First-principles data

- Pt5Cu4 (I4/mmm), (100) surface, 8.1 Å film: r2SCAN+D3(BJ)-ATM density of states within about 0.2 eV of the Fermi level 1.031 states/eV per atom
- Ge3N4 (I41/amd): RS-DDH calculated widest gap near the Fermi level 3.582 eV, calculated gap between filled and empty levels 3.582 eV
- B4 Os1 Pu1 (Cmmm, No. 65), Co incorporated on the Os sublattice (Co_Os), 1 in 4: LDA (remark: not the ground state; doubtful: it includes the strain energy of another functional's geometry) substitution energy -0.14 eV
- AsNbO4 (P21), neutral As interstitial, 24-atom cell: PBEsol net spin moment of the cell 1 μB, largest spin moment on one atom 0.180 μB
- Pt1 Sb1 Se1 (Pmn2_1, No. 31): HSE06 (remark: doubtful: it includes the strain energy of another functional's geometry) energy of formation -0.49 eV per atom
- Pb3 Si4 Zn5 (P-43m, No. 215): r2SCAN volume 21.8 Å³ per atom
- BaNiF6 (barium hexafluoronickelate(IV)), film with its surfaces parallel to the (11-20) planes, about 11 Å thick, with Br for the outermost F: HSE06 (remark: doubtful: the run may have ended in a false, metastable or unconverged electronic or spin state) density of states within about 0.2 eV of the Fermi level 0.287 states/eV per atom, spin polarisation near the Fermi level -24.12 %, largest spin moment on one atom 1.858 μB
- Pt2NiCu9 (P-3m1), Ga substituting for Pt, 1 in 6: r2SCAN density of states within about 0.4 eV of the Fermi level 0.396 states/eV per atom
- Al1 Ga2 O6 Sc1 (C2/c, No. 15), (001) surface, 7.7 Å film: r2SCAN ionization potential 6.70 eV
- FeZrBr6 (C2/m): DD-r2SCANH calculated gap between filled and empty levels 3.705 eV, largest spin moment on one atom 3.721 μB
- Au2 Ni3 Sn2 (R-3m, No. 166), neutral antisite Ni on the Au sublattice (Ni_Au), 28-atom cell: r2SCAN density of states within about 0.4 eV of the Fermi level 0.534 states/eV per atom
- Ba1 O8 Sr1 W2 (I-4m2, No. 119), neutral vacant O site (Va_O) (site 1 of 2), 36-atom cell, from the pure elements: LAK (remark: doubtful: it includes the strain energy of another functional's geometry) defect formation energy 5.42 eV
- Nb1 S3 Se1 Sn1 (P3m1, No. 156), As incorporated on the S sublattice (As_S) (site 6 of 6), 1 in 18: vdW-DF-cx (remark: doubtful: it includes the strain energy of another functional's geometry) substitution energy 1.53 eV
- ZrTi5C6 (P-3m1), B substituting for C (site 1 of 3), 1 in 24: LDA (remark: doubtful: it includes the strain energy of another functional's geometry) substitution energy 1.14 eV
- Ga3B2NP4 (R3m), (11-20) surface, 3.4 Å film: r2SCAN ionization potential 5.89 eV
- ordered MoGe0.5Si1.5 (P4mm, No. 99), (110) surface, 9.1 Å film: mBEEF (remark: doubtful: it includes the strain energy of another functional's geometry) surface energy 2.18 J/m²